DFT results

Crystal, Case, Method, Remark, net spin magnetization integrated over the cell [μB], Maximum site-projected spin moment [μB]
cubic ZrOS, "nitrogen at the oxygen position, 1 out of 8", PBE, "doubtful: the moment doesn't fit the electron count, so bands are partly filled on this k-mesh", 0.683, 0.190